Simulation summary

According to HSE, the (C$_\text{O}$ + In$_\text{Hf}$) complex in baddeleyite-type HfO$_{2}$ (in its lowest form at each charge) (remark: the supercell may bias an open shell's anisotropy; not checked against measurements) has a lowest principal value of the force dipole tensor at defect charge q = 0 (positive when it dilates the crystal) of 2.6 eV, a P$_{2}$ (q = 0), elastic dipole tensor eigenvalue with P$_{1}$ ≤ P$_{2}$ ≤ P$_{3}$ (positive for expansion) of 7.7 eV and a largest principal value of the elastic dipole tensor in charge state 0 (positive for lattice expansion) of 18.4 eV. At the r2SCAN molecular dynamics level, the recoil ejection of O from the surface of bixbyite-structure In$_{2}$O$_{3}$(111) carrying 3.4 bridging F per square nanometre after fluorination (kick 25° from the outward normal at a random open azimuth to the O atom, which has 3 O-In bonds to the surface and lies 0.63 Å below the highest atom, 1.78 nm² cell at 0 K, one trajectory after a recoil of 7.707 eV) shows an O restoring force (t = 6.69 fs) of 2.69 eV/Å, an O restoring force (t = 13.16 fs) of 4.01 eV/Å, an O restoring force (t = 21.05 fs) of 2.72 eV/Å, an O restoring force (t = 32.16 fs) of 1.70 eV/Å, an O restoring force (t = 47.5 fs) of 0.90 eV/Å and an O restoring force (t = 67.94 fs) of 0.30 eV/Å. According to r2SCAN ΔSCF on r2SCAN+rVV10 geometries, a Si atom (in SiH2; bonded to 2 H, and to 2 Al of the surface) of the adsorbed product of the step SiH3* → SiH2* + H* (earlier: SiH4 dissociates at its bond to H) on bare (111)-oriented aluminum surface (coverage 0.91 per nm²) (remark: its lab check passed, but had no case like this; the product may have lower forms) has a binding energy of the Si 2p3/2 photoemission line (zero at the Fermi level, calibrated using one measured line) of 98.80 eV. According to r²SCAN, an O atom (bonded to 1 In, 2 Ga and 1 Zn; to 1 In and 2 Ga without the defect; 3.83 Å from the defect) at an O vacancy holding one H (charge -1; as H on metal; the missing O was bonded to 1 In and 2 Ga; nearest metals In at 1.7 Å, Ga at 1.9 Å, Ga at 1.9 Å, Ga at 3.2 Å and Ga at 3.6 Å) in amorphous multicomponent oxide with In, Ga and Zn cations in a mole ratio of 1:4:1 (remark: not checked against measurements; a learned potential made the glass; metals trap two of the electrons, and in HSE06 such forms are almost never as stable as charge +1; without the cell's charged background, about 0.2 eV higher per unit of positive charge; with the core hole its sign may differ) has an O 1s binding energy shift without final-state effects, relative to the O average in the defect-free film of -0.06 eV and an initial-state O 1s core-level binding energy shift relative to the same atom in the defect-free structure of 0.29 eV. According to optB86b-vdW on r2SCAN geometries, a Sb$_\text{i}$ center in Ta$_{2}$N (#162) (remark: not checked against measurements) has a dissolution energy of Sb, referenced to bulk Sb of 8.76 eV. According to HISS, N on O's site near the interface of amorphous HfO2 on amorphous InGaZn4O7 (6.5 Å into the amorphous InGaZn4O7 from interface 2, at a site bonded to 1 Ga + 1 In + 2 Zn) (remark: one site in one model; a metastable level in HSE06; the glass itself may hold the carrier; includes a wider rearrangement of the stack; not converged with the cell's size; an unsure charge correction; the same calculation in HSE06 missed its lab check) has a defect level (+5/+4) above E$_{V}$ of a-InGaZn$_{4}$O$_{7}$ of 3.08 eV. At the HSE06 (relaxed in HSE06) level, low-density a-InGaZnO$_{4}$ (4.75 g/cm³) with interstitial H (168-atom sample no. 2, Fermi level at the conduction band minimum, against ½H2) (remark: a learned potential made the glass; the activation energy is too high, to judge by measurements) shows a formation plus migration energy for long-range diffusion, from the lowest-energy site, charge state +1 of 0.68 eV. At the binary-encounter-Bethe (BEB) theory on G0W0 levels//ωB97X-D3(BJ) level, gaseous tBuCOOH (name: pivalic acid) (remark: not checked against measurements) shows a k$_{iz}$ (Maxwellian, T$_{e}$ = 2 eV) of 1.9e-16 m³/s, a k$_{iz}$ (Maxwellian, T$_{e}$ = 3 eV) of 2e-15 m³/s, a k$_{iz}$ (Maxwellian, T$_{e}$ = 5 eV) of 1.6e-14 m³/s and a k$_{iz}$ (Maxwellian, T$_{e}$ = 10 eV) of 9.8e-14 m³/s. At the RPBE on r2SCAN geometries level, a Hf$_\text{Ta}$ center in Ta$_{2}$AlC (#194) (remark: not checked against measurements) shows a Hf impurity formation energy, referenced to bulk Hf and bulk Ta of -0.41 eV. At the ωB97M-V//ωB97X-D3(BJ) level, the bimolecular gas-phase exchange MoHCl$_{3}$ + SiH$_{4}$ → MoH$_{2}$Cl$_{2}$ + SiH$_{3}$Cl shows a transmission coefficient κ (Eckart tunneling, highest TS, 100 °C) of 1, a transmission coefficient κ (Eckart tunneling, highest TS, 200 °C) of 1, a transmission coefficient κ (Eckart tunneling, highest TS, 300 °C) of 1 and a transmission coefficient κ (Eckart tunneling, highest TS, 400 °C) of 1. According to r2SCAN+rVV10, a free-standing (101) slab of polar orthorhombic (Pca21) ZrO$_{2}$ with 5 cation layers (polar axis c, bare) (remark: not checked against measurements; it may have no barrier to the lower form; only metastable) has an ECN of cation layer 1 from the P+ surface of 4.5, an ECN of cation layer 2 from the P+ surface of 6.7, an ECN of cation layer 3 from the P+ surface of 6.7, an ECN of cation layer 4 from the P+ surface of 6.5 and an ECN of cation layer 5 from the P+ surface of 4.9. According to CCSD(T)//ωB97X-D3(BJ), HfF$_{4}$ + CH$_{3}$SH → Hf(CH$_{3}$S)F$_{3}$ + HF (gas-phase protonolysis) (remark: the same calculation in ωB97M-V missed its lab check on transition metals' reaction enthalpies) has a ΔH$_{rxn}$ at 298 K of 91.0 kJ mol⁻¹. At the rev-vdW-DF2//r2SCAN+rVV10 level, the reaction Zr* + 4 F* + 2 N2H4(g) → Zr vacancy + ZrF4(N2H4)2(g) at a top Zr atom (originally bonded to 6 F; already out on the surface, 6.4 Å from its lattice site) on fluorinated m-ZrO$_{2}$(-111), F areal density 18.0 × 10¹⁴ cm⁻² (in a rebuilt form of the surface, 1.33 nm² cell) (remark: not checked against measurements; the surface has many rebuilt forms, and lower ones may exist; the surface is metastable, as it has a lower form) shows a net reaction energy per atom removed of 0.04 eV. According to DD-PBE0 on HSE06 geometries, the (B$_\text{Al}$ + O$_\text{N}$) complex in 2H-AlN (charge 0, spin 1/2, about Cs symmetry, nucleus: Al with 4 N at 1.88 to 1.93 Å and 1 B at 2.46 Å, 2.46 Å from the atom with the most spin, mean of 2 alike) (remark: the isotropic part lacks core polarization) has an isotropic component of the aluminum-27 hyperfine interaction of -10.5 MHz and a ²⁷Al dipolar hyperfine coupling b (A$_{∥}$ = a$_{iso}$ + 2b) of 5.76 MHz. According to r²SCAN, a Ge$_\text{i}$ center in cubic GaP (in the lowest form on its migration path) (remark: a rival form or path lies close; not checked against measurements) has an isotropic elastic dipole in charge state +2 with the Fermi level at the VBM (positive for lattice expansion) of 13.9 eV. According to r²SCAN, the InP(100) surface (#216) (20.7 Å slab, relaxed in the 1×1 cell, cut between atomic planes 1.48 Å apart, with P outermost on one side and In on the other) (remark: the clean faces are a reconstruction, which may need heat to form; may depend on the slab's thickness) has a work function Φ (on the side cut with P outermost) of 4.37 eV and a work function Φ (on the side cut with In outermost) of 4.55 eV. At the GGA-PBEsol level, the band of the antisymmetric Si-N stretch of NH bonded to two Si (one mode per cell) at the reacting site after the step N-H* + Hf(NMe2)4 → N-Hf(NMe2)3* + HNMe2 on β-Si$_{3}$N$_{4}$(0001) functionalized with NH$_{2}$ at 6.0/nm² and NH at 6.0/nm² (1.5 nm² cell) (remark: the product may have lower forms) shows a mean length of the bonds involved in the stretch of 1.714 angstrom. According to ωB97M-V/SMD//B3LYP-D4, the third transition state along the aqueous fluorine anion (F⁻) etching pathway of SiO$_{2}$, modeled as Si-O bond cleavage in the Si(OSiH$_{3}$)F$_{2}$-OSiH$_{3}$ cluster (1 further explicit water, etchant at 1 mol/L, associative path; at this point: Si-O breaks and H transfer) has a Si–O(leaving group) Wiberg bond index of 0.34, an intrinsic atomic orbital partial charge on the central silicon atom of 1.95 e and a partial charge on the leaving oxygen from intrinsic atomic orbital analysis of -0.93 e. According to r²SCAN, the (Al$_\text{La}$ + Si$_\text{La}$) complex in hexagonal La$_{2}$O$_{3}$ (charge -1, C1 symmetry, local vibrational mode: the highest of 7, mainly a stretch of O-Al) (remark: its lab check passed, but had no case like this; the structure may be metastable in r2SCAN) has a ν$_{harm}$ of 721 cm-1, a harmonic LVM frequency ω with ³⁰Si instead of ²⁸Si as the defect Si atom of 720 cm-1 and a harmonic frequency ω with an O atom 1.77 Å away from the defect's Al labeled as ¹⁸O instead of ¹⁶O of 709 cm-1. At the r2SCAN+rVV10 level, OH adsorbed on α-cristobalite SiO$_{2}$(101) with 4.9 Si-H per nm² (coverage 0.61 per nm², reacted: its O on 1 Si, H came loose from the slab, and in the surface 1 Si-H bond opened) (remark: not checked against measurements; other products may be lower) shows an adsorption energy of the reacted state relative to the gas-phase molecule (negative if exothermic) of -1.78 eV. According to RPBE//r2SCAN+rVV10, the etch step I(g) → I (on its neighbour Ge), with the surface's Ge-Ge (the named bond) parted, which frees GeI3 (the first reaction of I• near the Ge-Ge back bond of (*Ge)GeI3) on Ge(111) covered by 1 ML H (one per top Ge atom) (1.25 nm² cell) (remark: r2SCAN+rVV10 missed its lab check on barriers; a barrierless path may exist; a lower path may exist; another bond may react more easily; semilocal DFT tends to lower or remove radicals' barriers) has an intrinsic activation energy (relative to the adsorbed reactant) of 0.65 eV and a barrier height for the reverse reaction of 1.60 eV. According to r²SCAN, an In atom (bonded to 5 O; to 6 O without the defect; 2.23 Å from the defect) at an O vacancy (charge 0; the missing O was bonded to 3 In; nearest metals In at 1.6 Å, In at 2.2 Å, In at 2.6 Å, In at 2.8 Å and Ga at 3.0 Å) in amorphous In-Ga oxide (In:Ga = 3:1) (remark: not checked against measurements; a learned potential made the glass; with the core hole its sign may differ) has an In 1s binding energy shift without final-state effects, relative to the In average in the defect-free film of 0.00 eV and an initial-state In 1s core-level binding energy shift relative to the same atom in the defect-free structure of 0.32 eV. According to r²SCAN, rutile GeO$_{2}$ (P42/mnm) with Nb at 2.08% of the Ge positions and a dopant density of 7.5 × 10²⁰ /cm³ (periodic array of neutral dopants, at the undoped r2SCAN lattice, no spin-orbit coupling) (remark: not checked against measurements) has an average position of the lowest majority-spin Nb d state in the conduction band above E$_{VBM}$ of 3.84 eV, an E$_{d}$,min − E$_{V}$ for the lowest majority-spin Nb d level in the conduction band of 3.82 eV, a majority-spin lowest Nb d band top in the conduction band, referenced to the valence band maximum of 3.85 eV, an occupancy f of the lowest Nb-d level in the CB (majority spin) of 0.0 % and a share on Nb of the lowest majority-spin Nb d level in the conduction band of 64 %. According to ωB97M-V//ωB97X-D3(BJ), the gas-phase dissociative electron attachment e⁻ + AsMe2(tBu) → AsMe(tBu)⁻ + CH3 (remark: not checked against measurements) has a 0 K thermochemical threshold energy of 1.92 eV. According to r²SCAN, an In atom (with a share of the trapped electrons; neighbours O at 2.06, 2.22, 2.22 and 2.25 Å; nearest metal In at 2.84 Å; 2.06 Å from the defect) at an O vacancy with one H 2.9 Å away (charge -1; as H on metal; the missing O was bonded to 2 Ga and 1 Zn; the metals nearest to the vacant site are In at 2.1 Å, In at 2.1 Å, Zn at 2.2 Å, Zn at 3.3 Å and Ga at 3.4 Å) in amorphous multicomponent oxide with In, Ga and Zn cations in a mole ratio of 2:1:2 (remark: a learned potential made the glass; it may ionize in a larger cell; metals trap two of the electrons, and in HSE06 such forms are almost never as stable as charge +1; includes a lasting rearrangement of the glass) has a n$_{s}$(defect) − n$_{s}$(no defect) within the same atom's sphere of 0.11. According to ωB97M-V/C-PCM//B3LYP-D4, indium–oxygen bond rupture by H$_{2}$O$_{2}$ in water, with the oxygen–oxygen bond preserved, for the In(OH)$_{2}$(H$_{2}$O)–OSi(OH)$_{3}$ cluster representing indium silicate (3 further explicit waters, etchant at 1 mol/L, a path on which the metal first binds the new group) (remark: this method missed its lab check; includes the metal's uptake of water; the metal may hold too few waters; forms with a further bridge, which can be much lower, were left out) has a free-energy change from the separated reactants to the third intermediate at 25 °C (scissile bond intact, incoming non-water group coordinated to the metal) of -19.7 kJ mol⁻¹ and a ΔG(separated reactants → product complex) at 25 °C of -22.7 kJ mol⁻¹. According to transition-state theory on r2SCAN+rVV10 with PBEsol's prefactor, the isolated Fe adatom on Rh(111) at an A step (square microfacet) (remark: this method missed its lab check on barriers; the slab's magnetism may be an artefact) has a hop-over (roll-over) step-descent rate per path at 25 °C of 1200 s⁻¹, a hop-over (roll-over) step-descent rate per path at 100 °C of 92000 s⁻¹, a hop-over (roll-over) step-descent rate per path at 250 °C of 1.3e+07 s⁻¹ and a hop-over (roll-over) step-descent rate per path at 400 °C of 2e+08 s⁻¹. At the ωB97M-V/SMD//B3LYP-D4 level, the solute SiF$_{3}$-SiH$_{2}$F in liquid H2O (before any attack on the bond shown by the dash) shows a Wiberg bond index of the Si–Si bond to the leaving group of 0.89, an intrinsic atomic orbital partial charge on the central silicon atom of 1.68 e, a partial charge on the leaving silicon from intrinsic atomic orbital analysis of 0.90 e, an energy of the highest occupied molecular orbital of -11.337 eV and an orbital energy of the possibly diffuse LUMO of 0.451 eV. At the PBEsol ΔSCF on r2SCAN geometries level, F on N's site next to S on N's site in wurtzite GaN (P63mc) (charge +1, atom: S with 4 Ga at 2.26 to 2.38 Å, part of the defect) (remark: such values missed their lab check, which had only other elements) shows a ΔE$_{B}$(S 2p) relative to S_N (q = +1) of -0.17 eV. According to ωB97X-D3(BJ), the gas-phase oxidative-addition pathway from IrCl3 + N2H4 to Ir(NH2)2Cl3 has a Hirshfeld charge q_Ir in reactant 1 of 0.28 e, a N–N distance of the second reactant's reacting bond of 1.42 angstrom, a second-reactant N–N Mayer bond order for the bond that reacts of 1.08 and a Hirshfeld charge q(N) at the reaction centre of the second reactant of -0.23 e. According to r2SCAN-D4//ωB97X-D3(BJ), the gas-phase dissociative ionization e⁻ + ZrH(vinyl)3 → ZrH(vinyl)2 + C2H3⁺ + 2 e⁻ (remark: not checked against measurements) has a 0 K thermochemical threshold energy of 11.99 eV. At the PBEsol on HSE06 geometries level, the (In$_\text{Sn}$ + In$_\text{Sn}$) complex in rutile SnO$_{2}$ (#136) (charge +1, spin 3/2, about C1 symmetry, nucleus: Sn with 6 O at 2.00 to 2.13 Å, 2.13 Å from the atom with the most spin) (remark: a lower, rearranged state exists; a state with opposed spins is lower; the ground state is unsure; not a gapped ground state in this method) shows a Voronoi atomic spin population ρ of -0.007 electrons.